Calculated properties

Compound & Space group & Method & RPA relative energy of the ZrBeSi-type structure [meV atom⁻¹] & Absolute energy difference with respect to the ZrBeSi-type polymorph in the random-phase approximation [meV atom⁻¹] \\
\hline
LiCuTe & F-43m & the RPA on a second structure type (on r²SCAN's orbitals) & 89 & 89 \\